* AgRhSr4 in C2/c: DFT-r2SCAN unscreened plasma frequency 2.25 eV, rms electron group velocity at E_F 3.38 ×10⁵ m/s, ρ_0λ product 34.9 ×10⁻¹⁶ Ω m², lowest Drude plasma frequency 1.86 eV, ω_p,max 2.66 eV, resistivity–mean free path product along the best axis 26.1 ×10⁻¹⁶ Ω m²
* Mn2TeSe2 in Immm: DFT-r2SCAN Mn-site μ_spin magnitude (incl. SOC) 4.01 μ_B, Te-site μ_spin magnitude (incl. SOC) 0.18 μ_B, total spin magnetic moment with spin-orbit coupling 8.03 μB per formula unit
* FeP2O6 in C2/c: r2SCAN+U CBM effective mass 46.00 m_0
* Ni14CuSi in Amm2: DFT-r2SCAN DOS at E_F 1.02 per eV per atom
* PtSe2 in Pbca: r2SCAN+rVV10 E above hull 133 meV/atom, cohesive energy (E_coh) 4.15 eV atom⁻¹, theoretical density 8.53 g/cc, ΔH_f (incl. SOC) -0.284 eV atom⁻¹; vs measured: PtSe2 (P-3m1): density 9.53 g/cm³
* VMg2SrF8 in Cmmm: r2SCAN+U Mg quadrupolar coupling constant C_Q (absolute value) 7.10 MHz, highest-frequency Mg NQR line 1.94 MHz, main component V_zz of the EFG tensor at V -1.39 ×10²¹ V/m², electric field gradient asymmetry η at the vanadium nucleus 0.66, V quadrupolar coupling constant C_Q (absolute value) 1.74 MHz, highest-frequency V NQR line 0.356 MHz
* Zr5Y in P-62m: DFT-r2SCAN mean atoms-in-molecules (AIM) charge on Y 1.11 e, mean atoms-in-molecules (AIM) charge on Zr -0.21 e
* C6H11BrO2 in P2_1/c: r2SCAN+rVV10 nearest-neighbour H–O distance 1.01 angstrom, nearest-neighbour C–H distance 1.09 angstrom, nearest-neighbour C–O distance 1.23 angstrom, nearest-neighbour C–Br distance 1.98 angstrom
* SnUTl2Se4 in P2/m, Mössbauer signal from 119Sn nuclei: r2SCAN+rVV10 δ(Sn) relative to CaSnO3 or SnO2 3.80 mm/s, quadrupole splitting (QS) at the Sn site -0.13 mm/s, main component V_zz of the EFG tensor at Sn 1.59 ×10²¹ V/m², electric field gradient asymmetry η at the tin nucleus 0.27
* PaCrBa2S6 in P2_1/c: DFT-r2SCAN theoretical band gap E_g 1.62 eV
* Co3CuSb12 in R-3: DFT-r2SCAN maximum ρλ over the transport axes 52.3 ×10⁻¹⁶ Ω m²
* IrVTaTi in Pmmm: DFT-r2SCAN DOS at E_F 0.55 per eV per atom
* BiPt4Sr2As3 in P-4m2: DFT-r2SCAN mean atoms-in-molecules (AIM) charge on Sr 1.45 e, mean atoms-in-molecules (AIM) charge on Pt -0.77 e, mean atoms-in-molecules (AIM) charge on Bi 0.44 e, mean atoms-in-molecules (AIM) charge on As -0.08 e
* TmPb2SbO6 in R-3: DFT-r2SCAN bulk modulus B_0 135 GPa
* NbSb3P6O24 in R3: DFT-r2SCAN B 62.6 GPa
* Mn2Ca3Si3O12 in I4_1/a: r2SCAN+U shifted to the HSE06 gap n_⊥c (λ = 589 nm) 1.89, refractive index at 589 nm for light polarized along c 1.88
* ordered Ba0.5Sr0.5PtGa2 in Amm2: DFT-r2SCAN DOS at E_F 0.46 per eV per atom
* Au4Sc in I4/m: DFT-r2SCAN unscreened Drude ħω_p 4.73 eV, smallest principal value of unscreened ħω_p 4.63 eV, lowest plasmon energy 11.00 eV, localised surface plasmon Q factor (−ε_1/ε_2) for 633 nm light 0.03, solar absorptance of an opaque sample 43 %, daylight transmittance of a 10 nm film 20 %
* Fe2Na3S4 in Pnma: DFT-r2SCAN Néel temperature 190 K, T_MFA 1050 K, asymptotic Curie temperature -407 K, magnon bandwidth 138 meV, maximum magnon velocity 37 km s⁻¹, slowest spin-wave velocity v_sw 11 km s⁻¹
* AcIF2 in P-3m1: r2SCAN shifted to the HSE06 gap+SOC lowest photon energy with direct absorption coefficient α_dir ≥ 1 μm⁻¹ 5.20 eV, theoretical optical absorption onset relative to E_g 0.15 eV, lowest photon energy with direct absorption coefficient α_dir ≥ 10 μm⁻¹ 5.72 eV, direct-transition absorption coefficient α(589 nm) 0.00 per μm, ideal solar conversion efficiency of a 0.5 micron thick PV cell without phonon-assisted absorption 0.0 %
* CuAg5 in P4/mmm: DFT-r2SCAN average Bader volume per Cu atom 12.6 Å3, average Bader volume per Ag atom 17.1 Å3
* ZnRh2V in P4/mmm: DFT-r2SCAN atomic volume 13.5 Å³/atom
* NaCsAs3 in Fmmm: DFT-HSE06 theoretical band gap E_g 0.00 eV
* Ga2Cs3F9 in P6_3/mmc: DFT-r2SCAN G 12.1 GPa, Young's modulus of elasticity 31.3 GPa, Poisson ratio 0.29, theoretical density 4.65 g/cc, B 24.5 GPa, elastic anisotropy (universal index) 0.11